m-hafnium dioxide, boron interstitial defect, total magnetization (μB): 1 for q = +2, 0 for q = +1, metastable minimum for q = +1 | DD-r²SCAN (remark: one charge is never the lowest (negative U); such values missed their lab check) | vertical optical emission energy, conduction band to defect, charge +2 before capture 0.87 eV | optical ionization energy (vertical) for electron detrapping from charge +1 3.95 eV
wurtzite gallium(III) nitride, tungsten interstitial defect, total magnetization (μB): 0 for q = +4, 1 for q = +3, metastable minimum for q = +4 | HISS (remark: such values missed their lab check) | vertical optical emission energy, conduction band to defect, charge +4 before capture 2.17 eV | optical ionization energy (vertical) for electron detrapping from charge +3 3.64 eV | vertical luminescence energy for valence-band hole capture, initial defect charge +3 0.42 eV | vertical optical ionization energy, hole to the valence band, initial charge state +4 1.89 eV
β-trisilicon tetranitride (P63/m, #176), substitutional mercury impurity at the silicon site, total spin moment of 1 μB in the -1 charge state and 0 μB in the -2 charge state | r2SCAN (remark: such energies were too low in their lab check) | vertical optical emission energy, conduction band to defect, charge -1 before capture 3.35 eV | optical ionization energy (vertical) for electron detrapping from charge -2 4.31 eV | vertical luminescence energy for valence-band hole capture, initial defect charge -2 0.68 eV | vertical optical ionization energy, hole to the valence band, initial charge state -1 1.64 eV
beta-gallia, substitutional tungsten impurity at the gallium site, Ga site in a shell of 6 O, mean radius 2.00 Å, charge states +3 and +2 with net moments of 0 μB and 1 μB respectively | r2SCAN (remark: the host also self-traps holes; such energies were too low in their lab check) | vertical luminescence energy for valence-band hole capture, initial defect charge +2 0.25 eV | vertical optical ionization energy, hole to the valence band, initial charge state +3 2.29 eV
elemental silicon-I, complex of substitutional tin and substitutional platinum, total spin moment of 1 μB in the +1 charge state and 0 μB in the 0 charge state | r2SCAN (remark: the spin is unsure; such energies were too low in their lab check) | vertical optical emission energy, conduction band to defect, charge +1 before capture 0.41 eV | optical ionization energy (vertical) for electron detrapping from charge 0 0.67 eV | vertical luminescence energy for valence-band hole capture, initial defect charge 0 0.11 eV | vertical optical ionization energy, hole to the valence band, initial charge state +1 0.37 eV
alpha-quartz silicon dioxide, complex of a hydrogen interstitial defect and a substitutional magnesium impurity at the silicon site, total spin moment of 1 μB in the +2 charge state and 0 μB in the +1 charge state | HISS (remark: it has rearranged away from the named sites; the same atoms are lower as another defect; such values missed their lab check) | vertical optical emission energy, conduction band to defect, charge +2 before capture 6.13 eV | vertical optical ionization energy, hole to the valence band, initial charge state +2 2.84 eV
alpha-aluminium oxide (R-3c, #167), substitutional iridium impurity at the aluminum site, total spin moment of 1 μB in the -3 charge state and 0 μB in the -4 charge state | HISS (remark: one charge is never the lowest (negative U); an unsure charge correction; such values missed their lab check) | vertical optical emission energy, conduction band to defect, charge -3 before capture 0.21 eV | optical ionization energy (vertical) for electron detrapping from charge -4 4.25 eV | vertical luminescence energy for valence-band hole capture, initial defect charge -4 5.20 eV | vertical optical ionization energy, hole to the valence band, initial charge state -3 9.24 eV
diamond-cubic Ge (Fd-3m), N on Ge's site next to a vacancy of Ge, net spin 0 μB at charge -1 and 1 μB at charge -2 | HSE06 (remark: the spin is unsure; depends on the cell's size; such energies were too low in their lab check) | vertical optical emission energy, conduction band to defect, charge -1 before capture 0.25 eV | optical ionization energy (vertical) for electron detrapping from charge -2 0.43 eV | vertical luminescence energy for valence-band hole capture, initial defect charge -2 0.36 eV | vertical optical ionization energy, hole to the valence band, initial charge state -1 0.54 eV
4H-SiC (P63mc), Be on Si's site, on the hexagonal site of Si, net spin 1 μB at charge -1 and 0 μB at charge -2 | HSE06 (remark: such energies were too low in their lab check) | vertical optical emission energy, conduction band to defect, charge -1 before capture 1.28 eV | optical ionization energy (vertical) for electron detrapping from charge -2 2.51 eV | vertical luminescence energy for valence-band hole capture, initial defect charge -2 0.63 eV | vertical optical ionization energy, hole to the valence band, initial charge state -1 1.86 eV